When β-trisilicon tetranitride (-1.6% biaxial strain in the (10-10) plane) is calculated with non-SCC DFTB (tight binding), the strain energy per atom is 8.400 meV atom⁻¹ and the half-trace of the in-plane stress tensor (compression negative) is -8.109 GPa.